DFT results

[HSE06 ΔSCF on r2SCAN+rVV10 geometries] α-cristobalite SiO₂ (101) with silanol number αOH = 4.9 nm⁻² (single silanols), Si atom (in a molecule with no bond to the surface; bonded to O and 3 C) of intact adsorbed SiMe3(OMe), coverage 0.61 per nm² (remark: not checked against measurements): core-level Si 2p3/2 binding-energy shift (relative to Si bonded to O and 3 C in gaseous SiMe3(OMe)) = 0.17 eV